Crystal & Space group & Case & Functional & Remark & Result & measured \\
\hline
orthorhombic Hf$_{2}$TiN$_{3}$ & No. 71 & (001) surface, 18.7 Å film & DFT (PBEsol) & - & N(E) within ~0.2 eV of E$_{F}$ 0.491 states/eV per atom & - \\
InGaAl2P3As & Cm & - & PBE0 & - & computed bandgap energy 2.50 eV & - \\
Zr4CN & Cmmm & - & DFT (PBEsol) & - & cell volume per atom 16.2 A^3/atom & - \\
molybdenum(IV) selenide & - & 2D sheet & PBE0@PBE & - & CBM depth below vacuum 3.22 eV & - \\
trigonal SnGe$_{2}$SeTe$_{2}$ & No. 156 & (11-20) surface, 4.1 Å film & DFT-LDA & - & VBM depth below vacuum 4.78 eV & - \\
tetragonal Li$_{2}$AgNbS$_{4}$ & No. 111 & - & HSE06@PBE & - & computed bandgap energy 3.24 eV & - \\
GaAl5N6 & P31m & Si substituting for N (site 2 of 3), 1 in 18 & mBJ & - & total magnetization of the cell 1 μB; maximum site-projected spin moment 0.251 μB & - \\
tetragonal MoIrCuAl$_{6}$ & No. 107 & (100) surface, 8.0 Å film & r2SCAN meta-GGA & - & N(E) within ~0.2 eV of E$_{F}$ 0.501 states/eV per atom & - \\
trigonal Hf$_{2}$TiS$_{6}$ & No. 164 & In atom occupying a Hf lattice site, 12.5% In & r2SCAN+D3(BJ) & - & cell length a 3.568 Å; c 17.20 Å; mean dopant-site bond length (CN = 6) 2.591 Å; atomic volume change ΔΩ/Ω$_{0}$ -0.484 % & - \\
hexagonal WPb$_{2}$ & No. 180 & (0001) surface, 7.6 Å film & optB86b-vdW & doubtful: it includes the strain energy of another functional's geometry & E$_{surf}$ 0.91 J m-2 & - \\
tetragonal K$_{5}$Ba$_{2}$Sb$_{3}$ & No. 139 & (100) surface, 5.8 Å film & r2SCAN+D3(BJ)-ATM & doubtful: it includes the strain energy of another functional's geometry & E$_{surf}$ 0.32 J m-2 & - \\
trigonal WMo$_{2}$ & No. 164 & Cr atom occupying a W lattice site, 1 in 9 & r2SCAN meta-GGA & - & energy of substitution 0.63 eV & - \\
indium monophosphide & - & (110) surface, 8.4 Å film & PBE+D3(BJ) & - & VBM depth below vacuum 5.33 eV & ionisation energy = 5.69 eV (zincblende, (110) face, 300 K, photoemission) \\
LaRhSi3 & I4mm & - & r2SCAN meta-GGA & - & N(E) within ~0.2 eV of E$_{F}$ 0.335 states/eV per atom & - \\
monoclinic TiTaGe$_{2}$Si$_{2}$ & No. 5 & - & DFT-LDA & doubtful: it includes the strain energy of another functional's geometry & E$_{form}$ -0.48 eV/atom & - \\
tetragonal zinc tin antimonide & No. 115 & (001) surface, 18.8 Å film & PBE+D3(BJ) & - & workfunction 4.34 eV & - \\